HfMnGe (space group P-62m), (11-21) surface, ending in 2 Ge over 2 Hf
functional: r2SCAN
work function: 4.4 eV

AgMgCa (space group Pnma, No. 62), (001) facet, top layer Mg, then Ag
functional: r2SCAN
work function: 3.4 eV

cobaltite (CoAsS), (001) facet, top layer S, then Co
functional: r2SCAN
work function: 5.1 eV

InPd₆Ti (space group P4/mmm, No. 123), (101) facet, top layer a half layer of PdIn, then 2 Pd
functional: r2SCAN
work function: 4.4 eV